Compound & Space group & Case & Functional & Remark & Result \\
\hline
Zr5AlSn3 & P63/mcm & Si substituting for Al, 1 in 4 & r2SCAN & - & electronic density of states near the Fermi level (within about 0.4 eV) 0.609 states/eV per atom \\
cubic Ti-Cu compound Ti3Cu & Pm-3m, #221 & vanadium incorporated on the titanium sublattice, site fraction 1/24 & AM05 & doubtful: it includes the strain energy of another functional's geometry & ΔE_sub 0.15 eV \\
tetragonal Rb2NbCl4Br2 & I4/mmm, #139 & - & SG4 & - & cell volume per atom 29.9 Å³/atom \\
tetragonal Y-Pd-Bi compound YPdBi2(100) surface & P4/nmm, #129 & 4.6 Å thick film & PBEsol & doubtful & electronic density of states near the Fermi level (within about 0.2 eV) 0.614 states/eV per atom \\
tetragonal Mg-Sc-Ni compound MgSc5Ni4(110) surface & P4/mmm, #123 & 4.5 Å thick film & r2SCAN+rVV10 & - & specific surface energy 1.42 J/m^2 \\
stannite Cu2CdGeTe4 & - & rhenium incorporated on the cadmium sublattice (ReCd), site fraction 1/4 & r2SCAN+D3(BJ)-ATM & - & theoretical electronic gap between occupied and empty levels 0.000 eV \\
orthorhombic BaLaSiGe & Cmc21, #36 & - & HSE06 & - & E_f -0.72 eV per atom \\
monoclinic AlGa3Se4TeS & Pm, #6 & - & PET-OMat-S+D3(BJ) (machine-learned potential) & - & polycrystalline shear modulus in the Voigt-Reuss-Hill approximation 18.72 GPa; Young's modulus (Voigt–Reuss–Hill average) 45.80 GPa; largest normal-mode wavenumber at the simulation cell's Brillouin-zone center 457.3 cm^-1; E_mix (ref. Ga4Se4TeS and Al4Se4TeS, both Pmm2) 0.913 meV atom⁻¹; ν_VRH 0.223; polycrystalline longitudinal sound velocity 3.492 km/s \\
Mn3Co & P4/mmm & (110) surface, 5.9 Å film & r2SCAN & - & electronic density of states near the Fermi level (within about 0.2 eV) 0.667 states/eV per atom; spin polarisation near the Fermi level -39.84 %; maximum site-projected spin moment 4.143 Bohr magnetons \\
Ag2HgGeS2Te2 & Fmm2 & - & PBEsol & - & cell volume per atom 26.7 Å³/atom \\
monoclinic fergusonite LuNbO4 & - & manganese incorporated on the lutetium sublattice (MnLu), site fraction 1/4 & HSE06 & - & theoretical largest energy gap near the Fermi level 2.764 eV; theoretical electronic gap between occupied and empty levels 2.764 eV; total spin moment per cell 4 Bohr magnetons; maximum site-projected spin moment 3.522 Bohr magnetons \\
cubic iridium cobalt germanide (IrCoGe2) & Fm-3m, #225 & (110) surface, 8.5 Å thick film & SCAN+rVV10 & doubtful & spin polarisation near the Fermi level 5.80 % \\
triclinic In2PSb & P-1, #2 & - & GAM & - & electronic density of states near the Fermi level (within about 0.4 eV) 0.309 states/eV per atom \\
orthorhombic lanthanum yttrium nickel germanide (LaYNi2Ge4) & Amm2, #38 & (110) surface, 7.4 Å thick film & HSE06 & - & theoretical bandgap 0.00 eV \\
perovskite YGaO3 & Pnma & P substituting for O (4-fold site), 1 in 24 & HSE06 & - & theoretical largest energy gap near the Fermi level 2.041 eV; theoretical electronic gap between occupied and empty levels 2.041 eV; total spin moment per cell 1 Bohr magnetons; maximum site-projected spin moment 0.419 Bohr magnetons \\
trigonal Ga7AlTe4Se4 & P3m1, #156 & neutral selenium-on-gallium antisite defect (SeGa) (site 6 of 7), supercell of 48 atoms & r2SCAN+D3(BJ) & - & average outward breathing displacement of the defect's nearest neighbours 0.250 Å; displacement d_max of the most displaced host atom 0.627 Å \\
HfTa2Se6 & C2/m & sheet, 2 layers & HISS & - & electronic density of states near the Fermi level (within about 0.2 eV) 0.400 states/eV per atom \\
tetragonal Mg-La-Y compound MgLa2Y & P4mm, #99 & neutral lanthanum-on-magnesium antisite defect (LaMg), supercell of 32 atoms & HSE06 & - & electronic density of states near the Fermi level (within about 0.4 eV) 1.069 states/eV per atom \\
orthorhombic Sc3RhNi2SiGe2 & Amm2, #38 & - & r2SCAN & - & reflectance R at λ = 589 nm 45.57 %; index of refraction at 589 nm 3.298; absorption index k at 589 nm 2.401; index of refraction at 193 nm 1.688; absorption index k at 193 nm 2.047 \\
monoclinic magnesium cadmium telluride (MgCdTe2) & Cm, #8 & (010) surface, 6.9 Å thick film & PBEsol & - & theoretical minimum direct band gap 1.968 eV \\
Ti8MnWCo2 & C2/m & - & MACE-MPA-0 (machine-learned potential) & - & E_f -0.18 eV per atom \\
trigonal potassium rhodium telluride (KRhTe2) & P-3m1, #164 & (10-10) surface, 10.6 Å thick film & TM & - & valence band maximum below the vacuum level 4.01 eV \\
tetragonal Ta-Cr-Co compound Ta2CrCo & P4/mmm, #123 & - & HSEsol & - & theoretical bandgap 0.00 eV \\
orthorhombic Sr-Ag-In compound Sr5Ag2In & Fmmm, #69 & barium incorporated on the strontium sublattice (BaSr) (9-fold site), site fraction 1/20 & r2SCAN+SOC & - & electronic density of states near the Fermi level (within about 0.4 eV) 0.745 states/eV per atom \\